Calculations on a single Cu adatom at an Mg-substituted B-type step of Cu(111), with every second edge atom replaced by Mg with r2SCAN+rVV10 (remark: this method missed its lab check on metal adatoms; the adatom is metastable, as it's lower once it enters or rearranges the surface; the added element's arrangement is assumed) yield an adatom binding energy at the foot of the step, relative to the free atom (negative if bound) of -3.762 eV.
With DFT-PBEsol, we obtain for a single Rh adatom at a close-packed step on vicinal W(110) (remark: the same calculation in r2SCAN+rVV10 missed its lab check on metal adatoms) an adatom binding energy at the foot of the step, relative to the free atom (negative if bound) of -7.335 eV.
Calculations on a single Ru adatom at an A step (with a square microfacet), with Mg in every third site of its edge, of Ru(0001) with RPBE (remark: the same calculation in r2SCAN+rVV10 missed its lab check on metal adatoms; the adatom is metastable, as it's lower once it enters or rearranges the surface; the added element's arrangement is assumed) yield an adatom binding energy at the foot of the step, relative to the free atom (negative if bound) of -5.753 eV.
Calculations on a single Ir adatom at a B step (with a triangular microfacet), with Sn in every second site of its edge, of Ir(111) with r2SCAN+rVV10 (remark: this method missed its lab check on metal adatoms; the adatom is metastable, as it's lower once it enters or rearranges the surface; the added element's arrangement is assumed) yield an adatom binding energy at the foot of the step, relative to the free atom (negative if bound) of -6.407 eV.
With r2SCAN+rVV10, we obtain for an Al monomer at a step with a close-packed edge row on Al(100) (remark: this method missed its lab check on metal adatoms) an adatom binding energy at the foot of the step, relative to the free atom (negative if bound) of -3.482 eV.
With RPBE, we obtain for a single W adatom at a B step (with a triangular microfacet) of Rh(111) (remark: the same calculation in r2SCAN+rVV10 missed its lab check on metal adatoms; the adatom is metastable, as it's lower once it enters or rearranges the surface) an adatom binding energy at the foot of the step, relative to the free atom (negative if bound) of -6.840 eV.
Calculations on a single Mo adatom at a close-packed step, with Al in every second site of its edge, of Mo(110) with RPBE (remark: the same calculation in r2SCAN+rVV10 missed its lab check on metal adatoms; the adatom is metastable, as it's lower once it enters or rearranges the surface; the added element's arrangement is assumed) yield an adatom binding energy at the foot of the step, relative to the free atom (negative if bound) of -5.165 eV.
Calculations on an isolated cobalt adatom at an A step on Co(0001) with r2SCAN+rVV10 (remark: this method missed its lab check on metal adatoms) yield an adatom binding energy at the foot of the step, relative to the free atom (negative if bound) of -4.560 eV.